At the r2SCAN+rVV10 level, tetragonal CsInBr3 in I4/m shows a formation energy per atom of -1.41 eV per atom. According to r2SCAN, Pd2InGa in Fm-3m has a formation energy per atom of -0.52 eV per atom. At the r2SCAN+U level, triclinic Li5Cr7Mo4O19 in P1 shows a formation energy per atom of -2.20 eV per atom. According to r2SCAN+U, Sm2MnVO6 in P21/c has a formation energy per atom of -3.13 eV per atom. At the HSE06 level, Sr9Dy4Ga2O18 in P-3c1 shows a formation energy per atom of -2.90 eV per atom. At the PBE level, monoclinic Sc2(CN2)3 in C2/m shows a formation energy per atom of -0.71 eV per atom. At the PBE level, TaOs2Zn in Fm-3m shows a formation energy per atom of -0.12 eV per atom. According to r2SCAN, orthorhombic Hf3Ir3PbBi2 in Imm2 has a formation energy per atom of -0.63 eV per atom. According to PBE, Pr5Fe2B6 in R-3m (no spin) has a formation energy per atom of -0.35 eV per atom. According to PBE, tetragonal Cs4PdSn4 in P4_2/nmc has a formation energy per atom of -0.32 eV per atom. According to PBE, orthorhombic Li2SiSe3 in Cmc2_1 has a formation energy per atom of -0.88 eV per atom. At the r2SCAN level, simmonsite (Na2LiAlF6) shows a formation energy per atom of -3.44 eV per atom. At the PBE level, tetragonal PaCoSbAs in P4/nmm shows a formation energy per atom of -0.65 eV per atom. At the r2SCAN+U level, rhombohedral Ca2MnMoO6 in R-3 shows a formation energy per atom of -2.58 eV per atom. At the r2SCAN level, LuBe2CN in P3m1 shows a formation energy per atom of -0.85 eV per atom. According to r2SCAN, tetragonal ScHfIr6 in P4/mmm has a formation energy per atom of -0.74 eV per atom. According to r2SCAN+rVV10, KIn3Br4 in R3m has a formation energy per atom of -1.02 eV per atom. At the PBEsol level, MgRe4Si2 in P42/mnm shows a formation energy per atom of -0.18 eV per atom. At the r2SCAN level, monoclinic NaBTeO5 in C2 shows a formation energy per atom of -1.70 eV per atom. According to r2SCAN+rVV10, orthorhombic RbSrCaCl5 in Fmmm has a formation energy per atom of -2.71 eV per atom. According to r2SCAN+rVV10, tetragonal Cs5S2Cl in I4/mcm has a formation energy per atom of -1.50 eV per atom. At the r2SCAN level, rhombohedral Rh2Ir2Pt2Al7 in R-3m shows a formation energy per atom of -1.09 eV per atom. Measurements on KClO3 (P21/m) find a formation enthalpy of -391.4 kJ/mol (298 K). At the HSE06 level, KClO3 phase I shows a formation energy per atom of -0.69 eV per atom. At the r2SCAN level, monoclinic Sr2CuGe2O7 in C2/c shows a formation energy per atom of -2.17 eV per atom. According to r2SCAN, orthorhombic EuMgGa in Pnma has a formation energy per atom of -0.41 eV per atom. According to r2SCAN, Cs2KP in P63/mmc has a formation energy per atom of -0.33 eV per atom. According to r2SCAN, tetragonal U2Ni2In in P4/mbm has a formation energy per atom of -0.19 eV per atom. According to PBE, tetragonal Lu2W3O12 in P-4 has a formation energy per atom of -2.60 eV per atom. At the r2SCAN+D4 level, orthorhombic (BrCl)(ICl) in Aem2 shows a formation energy per atom of -0.13 eV per atom. At the PBE level, tetragonal Zr2Co4AlSn in P4/mmm shows a formation energy per atom of -0.45 eV per atom. At the r2SCAN+D3 level, monoclinic RbHg5Cl11 in C2/m shows a formation energy per atom of -1.03 eV per atom. At the r2SCAN level, KGdSiTe4 in Pnma shows a formation energy per atom of -0.90 eV per atom.